When Cu₈SiSe₆ [No. 31] is calculated with DFT-r2SCAN, the electron density of states mass is 0.17 m_e, the effective density of conduction states at 300 K is 1.8e+18 per cm³, the distance to the next conduction band is 0.75 eV, the hole mass is 1.0 m_e, the hole density of states mass is 1.5 m_e and the effective density of valence states at 300 K is 4.7e+19 per cm³.
When Ge2SiAs3 [C2/m] is calculated with r²SCAN+rVV10, the elastic constant (C44) is 24.5 GPa, the elastic constant (C55) is 20.8 GPa, the elastic constant (C66) is 31.1 GPa, the elastic constant (C15) is 15.2 GPa, the elastic constant (C25) is 8.3 GPa and the elastic constant (C35) is 19.4 GPa.
We ran DFT-r2SCAN on ScTaNi₂Pt₄ [No. 25] and found that its electrons per atom (filled shells, Sc 3d) is 1.9, its band centre from the Fermi level (filled shells, Sc 3d) is -2.87 eV, its electrons per atom (filled shells, Ta 5d) is 3.9, its band centre from the Fermi level (filled shells, Ta 5d) is -3.39 eV, its electrons per atom (filled shells, Ni 3d) is 8.8 and its band centre from the Fermi level (filled shells, Ni 3d) is -1.68 eV.
When BiP₃O₉ [No. 14] is calculated with DFT-r2SCAN, the electrons per atom (filled shells, O 2p) is 5.0 and the band centre from the valence band top (filled shells, O 2p) is -3.05 eV.
We ran r²SCAN+rVV10 on Tl₂MnZr₂S₆ [No. 12] and found that its nearest neighbours (Zr–S) is 2.57 Å, its nearest neighbours (Mn–S) is 2.59 Å and its nearest neighbours (Tl–S) is 3.15 Å.
We ran r²SCAN+rVV10 on Ga₂SbOCl₇ [No. 11] and found that its bulk modulus is 11 GPa.
When Cr3P2 [Pnma] is calculated with DFT-r2SCAN, the states at the Fermi level per eV per atom of its element (Cr 3d) is 0.37 and the states at the Fermi level per eV per atom of its element (P 3p) is 0.12.
We ran r²SCAN+rVV10 on Ni₃P₂Se₈ [No. 164] and found that its electrons per atom (filled shells, Ni 3d) is 8.8, its band centre from the valence band top (filled shells, Ni 3d) is -1.38 eV, its electrons per atom (filled shells, P 3p) is 2.9, its electrons per atom (filled shells, Se 4p) is 4.4 and its band centre from the valence band top (filled shells, Se 4p) is -3.42 eV.